First-principles data

Q: What does r2SCAN+rVV10 give for NaAgNpBr6 (space group P-31c, trigonal)?
A: The magnetization M is 0.33 Bohr magnetons per atom.

Q: What does r²SCAN give for Y4Mg3Zn (space group P4/mmm)?
A: The magnetization M is 0.06 Bohr magnetons per atom.

Task: estimate the r²SCAN result for Co10AlB3 (space group Fm-3m, cubic).
Answer: magnetization M 0.90 Bohr magnetons per atom

In experiments on U3As4 (I-43d), the saturation moment per atom is 0.733 μB (Th3P4 type).
Q: What does r²SCAN give for Th3P4-type U3As4?
A: The magnetization M is 0.86 Bohr magnetons per atom.

Task: estimate the r²SCAN result for La3NpO7 (space group P-1, triclinic).
Answer: magnetization M 0.18 Bohr magnetons per atom

Q: What does r²SCAN give for Ti3Ag2In3 (space group Immm, orthorhombic)?
A: The magnetization M is 0.00 Bohr magnetons per atom.

Q: What does r²SCAN give for Ag2FeGeS4 (space group I-4, tetragonal)?
A: The magnetization M is 0.00 Bohr magnetons per atom.

Q: What does r²SCAN give for CrCo3 (space group Pmmn)?
A: The magnetization M is 0.40 Bohr magnetons per atom.

Q: What does r2SCAN+U give for SrNiF5 (space group P212121, orthorhombic)?
A: The magnetization M is 0.14 Bohr magnetons per atom.

Q: What does r²SCAN give for Hf3Zr3CoGa2 (space group P-62m, hexagonal)?
A: The magnetization M is 0.11 Bohr magnetons per atom.

Task: estimate the r2SCAN+U result for SrNi2V2O8 (space group I41cd, tetragonal).
Answer: magnetization M 0.00 Bohr magnetons per atom

Task: estimate the r2SCAN+U+rVV10 result for Tl3MnCl6 (space group P-1, triclinic).
Answer: magnetization M 0.00 Bohr magnetons per atom